Calculated properties

HISS predicts that palladium substituting for aluminum in sapphire (alumina) (total magnetic moment 2 μB for q = -1 and 1 μB for q = -2) (remark: the carrier changes its orbital on the way; from an extrapolated curve; such barriers missed their lab check, and real ones can be far lower) has a ΔEb for electron capture, q = -1 (classical, from potential energy curves along the configuration coordinate) of 0.39 eV.
ωB97M-V/SMD//B3LYP-D4 gives the first intermediate in the aqueous cleavage of the Si-N bond of Si(NHSiH3)3-NH2 (a cluster model of silicon nitride) by HF with H3PO4 (3 further explicit waters, etchant at 1 mol/L, its parts already together, associative path; at this point: adduct) a Si–N(leaving group) Wiberg bond index of 0.38, a charge of the central Si in Knizia's intrinsic atomic orbital scheme of 1.71 e, a q_IAO(leaving N) of -0.77 e and a new-bond Si–O Wiberg index of 0.47.
CCSD(T)//PBE0-D3(BJ) gives the gas-phase reaction GeH2(PH3) → GeH2 + PH3 (remark: not checked against measurements) a ΔH_diss(298 K) of the bond of 80.4 kJ/mol.
LAK on r²SCAN geometries predicts that an O atom (bonded to 1 In and 3 Zn; 2.76 Å from the defect) at interstitial H (charge -1; as H on metal; nearest metals Zn at 1.6 Å, Zn at 1.8 Å, In at 2.9 Å, Zn at 3.0 Å and In at 3.3 Å) in amorphous 1:1:4 indium-gallium-zinc oxide (remark: such values missed their lab check; a learned potential made the glass; usually not the lowest form at this charge) has a nuclear quadrupole coupling constant C_Q of ¹⁷O of -2.21 MHz.